Simulation summary

When an In atom (bonded to 5 O at 2.05 to 2.28 Å) in low-density a-InGaZnO4 (ρ = 5.24 g/cm³) (defect-free, quenched sample 3) is calculated with r²SCAN with semicore states (remark: such values missed their lab check, which had only other elements; a learned potential made the glass), the ¹¹⁵In C_Q is 235 MHz.